Computed values

Calculations on AlCuK2P2 (space group P42/m) with HSE06 yield a net magnetization of 0.00 μB per atom. With r2SCAN+rVV10, we obtain for IrPb3Rb (space group P63/mmc) a net magnetization of 0.00 μB per atom. Calculations on Ac2MnMoO6 (space group P-1) with r2SCAN+U yield a net magnetization of 0.00 μB per atom. With r2SCAN, we obtain for CdF6Os (space group R-3) a net magnetization of 0.00 μB per atom. Calculations on thallium chloride (space group P213) with r2SCAN+rVV10 yield a net magnetization of 0.00 μB per atom. Calculations on Al3GeMgS5 (space group P-3m1) with r2SCAN yield a net magnetization of 0.00 μB per atom. Calculations on NdTeBr (space group P4/nmm) with PBE (remark: 4f moments left out) yield a net magnetization of 0.00 μB per atom. With r2SCAN, we obtain for HfZrO2F4 (space group C2) a net magnetization of 0.00 μB per atom. With r2SCAN, we obtain for Th3PaO8 (space group Cmmm) a net magnetization of 0.00 μB per atom. With r2SCAN, we obtain for KLaO6OsSc (space group P1) a net magnetization of 0.00 μB per atom. With r2SCAN+U, we obtain for CsFeF6 (space group R-3) (remark: the magnetic order is undecided) a net magnetization of 0.00 μB per atom. With r2SCAN, we obtain for La2O6TiV (space group P21/c) a net magnetization of 0.00 μB per atom. With r2SCAN, we obtain for AlF6KLiRb (space group F-43m) a net magnetization of 0.00 μB per atom. With r2SCAN, we obtain for FeO8RbS2 (space group C2/m) a net magnetization of 0.00 μB per atom. Calculations on Fe2S4V (space group Fdd2) with r2SCAN+rVV10 yield a net magnetization of 0.00 μB per atom. Calculations on I8In2Pd (space group C2/m) with optB86b-vdW yield a net magnetization of 0.00 μB per atom. With PBEsol, we obtain for CuPd2Pt (space group Cmmm) a net magnetization of 0.00 μB per atom. Calculations on CsAuS3 (space group P21/m) with PBEsol yield a net magnetization of 0.00 μB per atom. With r2SCAN, we obtain for LiIrIn2 (space group Cmcm) a net magnetization of 0.00 μB per atom. Calculations on ordered LaI2.25Br0.75 (space group Pm) with r2SCAN+rVV10 yield a net magnetization of 0.00 μB per atom. With PBEsol, we obtain for dicalcium ferrite (space group Ima2) a net magnetization of 0.00 μB per atom. Calculations on AlCaGe (space group P-6m2) with PBE yield a net magnetization of 0.00 μB per atom. Calculations on BiDyO6Ra2 (space group Fm-3m) with r2SCAN+rVV10 (remark: 4f moments left out) yield a net magnetization of 0.00 μB per atom. With r2SCAN+rVV10, we obtain for F3Li3O3W (space group I-4m2) a net magnetization of 0.00 μB per atom.